Computed values

Compound	Case	Method	Remark	Infrared intensity (per cell, field normal to the surface) [km/mol]
α-cristobalite SiO₂(101) surface with 4.9 single silanol groups per nm²	band of the O-H stretch of hydrogen-bonded OH bonded to Si (the 4th highest in wavenumber of 4 such; one mode per cell) at the reacting site before the step Si-O-H* + HfCl4 → Si-O-HfCl3* + HCl (earlier: SiCl4 binds at O-H and loses Cl as HCl, then H2O replaces the grafted group's Cl with OH, releasing HCl (three times)), 1.6 nm² supercell	DFT-PBEsol	not checked against measurements	4.8